{"compound": "H-covered Si(001)-2×1, with one Ga atom in the nearest like top site that isn't bonded to the site", "system": "reaction H* + H* → H2(g) (recombinative desorption) at the two atoms of one dimer (Si-H and Si-H), no H on Ga, 2.36 nm² cell", "method": "r2SCAN+rVV10", "remark": "not checked against measurements", "ΔE_rxn (separated products) [eV]": 2.17, "energy of reaction to the adsorbed products (desorption not included) [eV]": 2.13, "energy required to desorb the gaseous product [eV]": 0.04}
{"compound": "amorphous InGaZnO4", "system": "Ga atom (neighbours O at 1.79, 1.85, 1.88 and 1.92 Å; nearest metal Ga at 3.09 Å; 2.33 Å from the defect) at interstitial H (charge +1; as a hydroxyl; nearest metals Zn at 2.2 Å, Ga at 2.3 Å, In at 2.4 Å, In at 2.6 Å and Zn at 2.7 Å)", "method": "r2SCAN ΔSCF", "remark": "not checked against measurements; a learned potential made the glass; without the cell's charged background, about 0.2 eV higher per unit of positive charge", "gallium 2p core-level binding energy minus its mean value in the film without defects [eV]": 0.63}